Relaxed structures from a DFT study of these cases:
- H2 adsorbed on AlN(0001), with NH2 on three in four of the top Al atoms and NH3 on the rest, carrying the product of Mo(cht)(CO)3 → Mo(cht)(CO)2* + CO
- the reaction Mo(cht)(CO)2* + H2 → Mo(cht)(CO)2(H2) (which leaves the surface) on AlN(0001), with NH2 on three in four of the top Al atoms and NH3 on the rest, carrying the product of Mo(cht)(CO)3 → Mo(cht)(CO)2* + CO
- the reaction Mo(cht)(CO)2* + H2 → MoH(CO)2(cht·H)* (and then MoC9H10O2 leaves to the gas) on AlN(0001), with NH2 on three in four of the top Al atoms and NH3 on the rest, carrying the product of Mo(cht)(CO)3 → Mo(cht)(CO)2* + CO
- the reaction Mo(cht)(CO)2* + H2 → Mo(cht)(CO)(H2)* + CO on AlN(0001), with NH2 on three in four of the top Al atoms and NH3 on the rest, carrying the product of Mo(cht)(CO)3 → Mo(cht)(CO)2* + CO

They can include metastable forms and reference structures, such as a clean host or a free molecule. Learned potentials proposed many of the starting structures, and made any amorphous part.

A slab (48 Al, 9 C, 46 H, 1 Mo, 60 N and 2 O atoms), relaxed in r2SCAN+rVV10 with the first 57 atoms held:
166
Lattice="10.7517 0 0 -5.3759 9.3113 0 0 0 32.5" pbc="T T F"
H 1.787 0.009 6
H -0.886 1.552 6
H 1.786 3.095 6
H 7.163 3.113 6
H 4.49 4.656 6
H 1.787 6.216 6
H 7.163 6.199 6
H -0.885 7.759 6
H 1.787 9.303 6
N 7.169 0.002 7.022
N 4.48 1.552 7.023
N 9.854 1.552 7.022
N 1.793 3.106 7.022
N 7.169 3.103 7.022
N -0.896 4.656 7.023
N 4.478 4.656 7.022
N -3.583 6.209 7.023
N 1.793 6.206 7.022
N -0.897 7.76 7.023
N 4.48 7.759 7.023
N -3.583 9.31 7.023
Al 3.621 0.063 7.587
Al 0.896 1.552 7.617
Al 6.199 1.552 7.587
Al 3.62 3.04 7.587
Al -1.755 3.167 7.587
Al 0.823 4.656 7.587
Al 6.272 4.656 7.617
Al -1.755 6.144 7.587
Al 3.62 6.271 7.587
Al 0.896 7.76 7.617
Al 6.199 7.759 7.587
Al 3.621 9.248 7.587
N 3.584 0 9.482
N 8.96 0 9.482
N 0.896 1.552 9.482
N 6.272 1.552 9.482
N -1.792 3.104 9.482
N 3.584 3.104 9.482
N 0.896 4.656 9.482
N 6.272 4.656 9.482
N -1.792 6.208 9.482
N 3.584 6.208 9.482
N -4.48 7.759 9.482
N 0.896 7.759 9.482
Al 1.792 0 10.07
Al 7.168 0 10.07
Al -0.896 1.552 10.07
Al 4.48 1.552 10.07
Al 1.792 3.104 10.07
Al 7.168 3.104 10.07
Al -0.896 4.656 10.07
Al 4.48 4.656 10.07
Al -3.584 6.208 10.07
Al 1.792 6.208 10.07
Al -0.896 7.759 10.07
Al 4.48 7.759 10.07
N 1.792 0.006 11.947
N 7.169 3.11 11.95
N 4.484 4.649 11.946
N 1.791 6.213 11.946
N 7.161 6.207 11.949
N 1.788 9.31 11.947
N -0.888 1.55 11.952
N 4.479 1.551 11.962
N 1.785 3.1 11.952
N -0.896 4.656 11.954
N -0.892 7.761 11.951
N 4.484 7.758 11.962
Al 8.953 0.004 12.557
Al 0.9 1.548 12.589
Al 6.28 1.556 12.564
Al 3.575 3.108 12.563
Al 8.96 3.098 12.564
Al 0.9 4.661 12.56
Al 6.271 4.656 12.582
Al -1.798 6.211 12.554
Al 3.582 6.194 12.556
Al -4.467 7.768 12.567
Al 0.898 7.76 12.582
Al -1.799 9.305 12.566
N 6.278 1.564 14.445
N -1.782 3.096 14.446
N 3.563 3.102 14.444
N 0.897 4.673 14.439
N -1.805 6.21 14.426
N 3.589 6.184 14.432
N 3.572 9.308 14.434
N 0.905 1.542 14.475
N 6.27 4.659 14.46
N -4.461 7.782 14.457
N 0.9 7.761 14.459
N -1.801 9.302 14.453
Al 4.478 7.749 14.933
Al 4.476 1.551 14.959
Al -0.899 4.663 14.973
Al 1.809 0.014 15.128
Al 7.16 0.007 15.089
Al 9.857 1.537 15.071
Al 1.767 3.116 15.077
Al 7.178 3.115 15.087
Al 4.481 4.633 15.082
Al 1.804 6.218 15.079
Al 7.164 6.21 15.072
Al -0.894 7.746 15.064
N 7.06 0.039 16.924
N 9.874 1.344 16.909
N 4.502 1.496 16.876
N 1.555 3.119 16.904
N 7.31 3.212 16.928
N 4.535 4.455 16.915
N -0.928 4.733 16.901
N 7.045 6.23 16.935
N 1.94 6.324 16.922
N -0.868 7.614 16.906
N 4.484 7.696 16.852
N 1.743 0.003 17.09
H 0.805 0.421 17.195
H 5.296 0.902 17.156
H 4.644 2.45 17.226
H -1.82 4.332 17.219
H 7.046 5.258 17.243
H -0.865 5.738 17.174
H 5.3 7.145 17.173
H 3.586 7.293 17.165
H 4.561 8.67 17.159
H 9.011 1.047 17.345
H 3.662 1.104 17.312
H -0.138 4.181 17.252
H -0.06 8.099 17.284
H -3.795 8.323 17.283
H 1.766 2.289 17.443
H 7.954 2.6 17.406
H 2.555 5.668 17.384
H -2.908 6.626 17.42
H -1.643 8.027 17.414
H 7.134 0.859 17.505
H -0.41 2.041 17.474
H 6.467 3.309 17.477
H 1.849 3.911 17.457
H 3.742 4.139 17.454
H 5.086 5.066 17.501
H 1.117 6.453 17.496
H 1.871 8.522 17.474
H 4.587 8.776 19.017
C 2.936 2.124 19.527
C -1.268 9.205 19.499
Mo 2.245 0.308 19.552
H 5.918 6.943 19.65
O -0.117 8.997 19.575
O 3.374 3.198 19.657
C 5.25 8.971 19.847
H -0.853 1.619 19.85
H 6.746 1.751 19.888
H 7.091 2.411 19.914
C 6.111 7.871 20.176
C -0.173 0.934 20.347
C -3.542 7.878 21.048
H -2.983 6.95 21.109
C 0.452 1.386 21.634
C 1.914 1.002 21.676
H 0.379 2.473 21.698
C -2.975 8.993 21.724
H 2.57 1.739 22.128
H -2.007 8.82 22.181
H -0.097 0.981 22.496

A slab (48 Al, 9 C, 44 H, 1 Mo, 60 N and 2 O atoms), relaxed in r2SCAN+rVV10 with the first 57 atoms held:
164
Lattice="10.7517 0 0 -5.3759 9.3113 0 0 0 32.5" pbc="T T F"
H 1.787 0.009 6
H -0.886 1.552 6
H 1.786 3.095 6
H 7.163 3.113 6
H 4.49 4.656 6
H 1.787 6.216 6
H 7.163 6.199 6
H -0.885 7.759 6
H 1.787 9.303 6
N 7.169 0.002 7.022
N 4.48 1.552 7.023
N 9.854 1.552 7.022
N 1.793 3.106 7.022
N 7.169 3.103 7.022
N -0.896 4.656 7.023
N 4.478 4.656 7.022
N -3.583 6.209 7.023
N 1.793 6.206 7.022
N -0.897 7.76 7.023
N 4.48 7.759 7.023
N -3.583 9.31 7.023
Al 3.621 0.063 7.587
Al 0.896 1.552 7.617
Al 6.199 1.552 7.587
Al 3.62 3.04 7.587
Al -1.755 3.167 7.587
Al 0.823 4.656 7.587
Al 6.272 4.656 7.617
Al -1.755 6.144 7.587
Al 3.62 6.271 7.587
Al 0.896 7.76 7.617
Al 6.199 7.759 7.587
Al 3.621 9.248 7.587
N 3.584 0 9.482
N 8.96 0 9.482
N 0.896 1.552 9.482
N 6.272 1.552 9.482
N -1.792 3.104 9.482
N 3.584 3.104 9.482
N 0.896 4.656 9.482
N 6.272 4.656 9.482
N -1.792 6.208 9.482
N 3.584 6.208 9.482
N -4.48 7.759 9.482
N 0.896 7.759 9.482
Al 1.792 0 10.07
Al 7.168 0 10.07
Al -0.896 1.552 10.07
Al 4.48 1.552 10.07
Al 1.792 3.104 10.07
Al 7.168 3.104 10.07
Al -0.896 4.656 10.07
Al 4.48 4.656 10.07
Al -3.584 6.208 10.07
Al 1.792 6.208 10.07
Al -0.896 7.759 10.07
Al 4.48 7.759 10.07
N 1.792 0.005 11.947
N 4.484 4.65 11.946
N 1.792 6.214 11.946
N 7.161 6.207 11.95
N 1.788 9.31 11.948
N -0.889 1.55 11.952
N 4.479 1.551 11.961
N 1.785 3.1 11.95
N 7.169 3.109 11.95
N -0.897 4.655 11.954
N -0.891 7.76 11.95
N 4.483 7.758 11.962
Al 8.953 0.004 12.56
Al 0.899 1.547 12.586
Al 6.28 1.555 12.565
Al 3.575 3.108 12.561
Al 8.96 3.098 12.566
Al 0.9 4.662 12.558
Al 6.271 4.655 12.582
Al -1.798 6.211 12.554
Al 3.583 6.196 12.558
Al -4.469 7.767 12.567
Al 0.899 7.76 12.583
Al -1.798 9.304 12.564
N 6.277 1.563 14.447
N -1.782 3.095 14.449
N 3.563 3.103 14.441
N 0.897 4.674 14.435
N -1.804 6.211 14.426
N 3.591 6.187 14.436
N 3.572 9.31 14.438
N 0.905 1.54 14.47
N 6.269 4.656 14.461
N -4.464 7.78 14.457
N 0.9 7.761 14.461
N -1.799 9.301 14.451
Al 4.477 7.753 14.946
Al 4.474 1.552 14.956
Al -0.898 4.664 14.973
Al 1.811 0.012 15.116
Al 7.159 0.007 15.092
Al 9.86 1.538 15.076
Al 1.766 3.115 15.068
Al 7.178 3.113 15.091
Al 4.48 4.631 15.084
Al 1.804 6.216 15.079
Al 7.165 6.208 15.065
Al -0.892 7.746 15.068
N 7.059 0.034 16.928
N 9.877 1.338 16.914
N 4.486 1.508 16.873
N 1.54 3.112 16.889
N 7.314 3.2 16.934
N 4.538 4.45 16.917
N -0.922 4.733 16.901
N 7.048 6.212 16.926
N 1.934 6.321 16.923
N -0.864 7.618 16.912
N 4.479 7.679 16.868
N -3.644 9.28 17.074
H 0.797 0.402 17.173
H 5.275 0.917 17.168
H 4.626 2.469 17.213
H -0.125 4.18 17.24
H -1.809 4.329 17.226
H 7.064 5.237 17.226
H -0.858 5.736 17.178
H 5.289 7.107 17.162
H 3.579 7.265 17.167
H -3.829 8.287 17.231
H 4.566 8.63 17.232
H 9.015 1.01 17.331
H 3.641 1.125 17.306
H -0.062 8.121 17.284
H 1.72 2.269 17.42
H 7.973 2.59 17.395
H 2.524 5.649 17.394
H -2.918 6.62 17.422
H -1.646 8.017 17.42
H 7.121 0.851 17.514
H -0.439 2.041 17.497
H 6.476 3.283 17.493
H 1.866 3.877 17.46
H 3.752 4.156 17.477
H 5.117 5.051 17.487
H 1.104 6.463 17.483
H 1.871 8.515 17.474
H 5.598 6.962 19.25
H 4.33 8.947 19.274
C 4.077 -0.001 19.487
Mo 2.162 0.251 19.488
C 2.784 2.075 19.473
O 3.176 3.175 19.568
O -0.143 9.186 19.603
C 5.966 7.735 19.913
C 5.202 8.95 19.918
H -0.527 1.687 20.282
H -3.098 6.524 20.27
C 0.091 0.842 20.575
C -3.588 7.447 20.57
C 1.204 1.078 21.412
C -2.889 8.343 21.41
H 1.366 2.107 21.709
H -1.895 8.034 21.711
C 1.773 0.009 22.313
H -4.366 8.842 22.941
H 2.506 0.468 22.974

A molecule (9 C, 10 H, 1 Mo and 2 O atoms), relaxed in r2SCAN+rVV10:
22
pbc="F F F"
Mo 0.67 0.404 -0.426
C -1.118 0.106 1.895
C -1.45 0.925 0.671
C -1.665 0.409 -0.592
C -1.132 -0.797 -1.147
C -0.214 -1.696 -0.556
C 0.396 -1.61 0.736
C 0.169 -0.661 1.714
H -1 0.783 2.74
H -1.945 -0.571 2.149
H -1.799 1.937 0.837
H -2.144 1.06 -1.316
H -1.39 -1 -2.179
H 0.138 -2.497 -1.195
H 1.25 -2.264 0.871
H 0.859 -0.666 2.55
C 0.733 1.448 -2.096
O 0.798 2.012 -3.102
C 2.448 -0.232 -0.99
O 3.47 -0.605 -1.377
H 1.733 1.815 0.07
H 1.192 1.701 0.741
